## BaCa3S4 (space group Cmmm)
PBEsol results
remark: without LO-TO splitting
maximum zone-center phonon frequency (no LO-TO splitting): 273 1/cm

## MnCoZrSi2 (space group I-4m2)
r2SCAN results
remark: doubtful; without LO-TO splitting
maximum zone-center phonon frequency (no LO-TO splitting): 491 1/cm